Computed values

| crystal | space group | system | theory | remark | result |
|---|---|---|---|---|---|
| D022 MoNi3 (100) | - | d_slab = 3.5 Å | MACE-MPA-0 (machine-learned potential) | - | surface energy 2.36 J/m² |
| Fe2Co3Ga (10-10) | No. 164 | d_slab = 3.4 Å | LDA | - | workfunction 4.35 eV |
| Ag5InSn | No. 123 | Ge on the Sn site (GeSn), 1 in every 4 substituted | r2SCAN | doubtful | substitution energy 0.36 eV |
| Ru2In3Pb | Fmmm | - | PBEsol | - | V/N 21.3 Å^3/atom |